tetragonal Hg2GeSe4 in I-4, gap: own, wavelength: 589, thickness: 500 | r2SCAN with independent particles and r2SCANh's gap, at long wavelengths | zero-frequency IPA refractive index n(0): 2.927 | zero-frequency birefringence at the independent-particle level: 0.076